{"formula": "BeZn2STe2", "sg": "Imm2, orthorhombic", "xc": "DFT (PBEsol)", "V/N [Å3/atom]": 22.8}